First-principles data

1. Au<sub>3</sub>Cu (space group No. 11): LDA density of states N(E) averaged over approximately E<sub>F</sub> ± 0.4 eV 0.285 states/eV per atom